First-principles data

Al segregated at the Σ5 (310)[001] symmetric tilt grain boundary in fcc Rh, one solute atom per 0.91 nm²; r2SCAN (remark: not checked against measurements); free-surface segregation energy from a substitutional site in bulk Rh (negative if bound) (solute left where the cleavage finds it) -0.06 eV